DFT results

crystal & theory & remark & migration barrier of the Ni_Cu–V_Cu complex in the [310] direction [eV] & migration barrier of the Ni_Cu–V_Cu complex in the [$\bar{1}$30] direction [eV] \\
\hline
Ni diffusion along the Σ5 (001) twist grain boundary in fcc Cu & GGA-PBEsol & the same calculation in r2SCAN missed its lab check & 0.45 & 0.46 \\